When TiSc₄Sb₅ (No. 139) is calculated with DFT (r2SCAN), the calculated band gap is 0.00 eV.

When an atomically thin sheet of Co₃IrTe₈ (No. 12) (number of layers: 1) is calculated with rVV10, the calculated band gap is 0.00 eV.

When the (11-20) surface of Mn4AlSnC2 (P-6m2) (5.9 Å film) is calculated with hybrid DFT (HSE06) (remark: not the ground state), the calculated band gap is 0.00 eV.

We ran HSEsol on the NbZrHf₂N₄ (100) surface (No. 119) (thickness t = 11.2 Å) and found that its calculated band gap is 0.00 eV.

When the Sc₅CN₄ (100) surface (No. 87) (thickness t = 10.7 Å) is calculated with HISS, the calculated band gap is 0.00 eV.

We ran HISS on a (110) slab of B₄CO₄ (film thickness ~12 Å, plane indexed on the ordered lattice, S replacing the outermost O atoms) and found that its calculated band gap is 3.91 eV.

We ran DFT (LDA) on CsRb2Ag3AsP (R3m) and found that its calculated band gap is 1.03 eV.

When the Cu₂Ni₇La₃ (100) surface (No. 12) (thickness t = 8.2 Å) is calculated with HISS, the calculated band gap is 0.00 eV.